Calculated properties

Calculations on the La_{Zr}-Nb_{Zr} associate in monoclinic ZrO₂ with hybrid DFT (HSE06) yield a net spin moment (charge +1) of 1 μB, a net spin moment (charge 0) of 0 μB, a net spin moment (charge -1) of 1 μB and a net spin moment (charge -2) of 2 μB.
Calculations on the Si_{Ga}-Sn_{Ga} associate in Ga1 In1 O4 Zn1 in P2/m, no. 10 (an ordered alloy) with hybrid DFT (HSE06) yield a net spin moment (charge +2) of 0 μB.
With hybrid DFT (HSE06), we obtain for the S_{As}-V_{In} associate in CuAu-I ordered In₀.₅Ga₀.₅As (an ordered alloy) (remark: another spin is within 0.1 eV) a net spin moment (charge 0) of 2 μB.
Calculations on the Bi_{Si}-Cᵢ associate in c-Si with hybrid DFT (HSE06) (remark: the host may rearrange around Bi_Si–C_i(0)) yield a net spin moment (charge 0) of 1 μB.
With hybrid DFT (HSE06), we obtain for the Mg_{Ti}-N_{O} associate in anatase TiO₂ in I4₁/amd, no. 141 (remark: Mg_Ti–N_O(+5) has rearranged away from the named sites; Mg_Ti–N_O(+5) may not be converged) a net spin moment (charge +5) of 0 μB.
With hybrid DFT (HSE06), we obtain for the C_{La} defect in hexagonal La₂O₃ in P3̄m1, no. 164 (remark: C_La can rearrange into a lower defect; the host may rearrange around C_La(-4)) a net spin moment (charge -4) of 1 μB.
Calculations on the Fᵢ defect in zinc-blende Si₀.₅Ge₀.₅ in F4̄3m, no. 216 (an ordered alloy) with hybrid DFT (HSE06) (remark: F_i(+1) can rearrange into a lower defect; F_i can rearrange into a lower defect) yield a net spin moment (charge +1) of 0 μB.
With hybrid DFT (HSE06), we obtain for the B_{Si}-V_{Si} associate in zinc-blende SiC (remark: B_Si–v_Si can rearrange into a lower defect; another spin is within 0.1 eV) a net spin moment (charge -1) of 2 μB and a net spin moment (charge -2) of 3 μB.
With hybrid DFT (HSE06), we obtain for the O_{P}-V_{In} associate in cubic InP in F4̄3m, no. 216 (remark: O_P–v_In can rearrange into a lower defect) a net spin moment (charge 0) of 2 μB, a net spin moment (charge -1) of 1 μB and a net spin moment (charge -2) of 0 μB.
Calculations on the Al_{Si}-Si_{Hf} associate in hafnon (HfSiO₄) with hybrid DFT (HSE06) (remark: Al_Si–Si_Hf(+1) can rearrange into a lower defect; Al_Si–Si_Hf can rearrange into a lower defect; the host may rearrange around Al_Si–Si_Hf(+1)) yield a net spin moment (charge +1) of 2 μB.
Calculations on Li on Mg's site next to interstitial H in MgO in Fm-3m with hybrid DFT (HSE06) yield a net spin moment (charge 0) of 0 μB and a net spin moment (charge -2) of 0 μB.
Calculations on the As_{Ga}-C_{As} associate in zinc-blende GaAs in F4̄3m, no. 216 with hybrid DFT (HSE06) yield a net spin moment (charge +1) of 0 μB, a net spin moment (charge 0) of 1 μB and a net spin moment (charge -1) of 0 μB.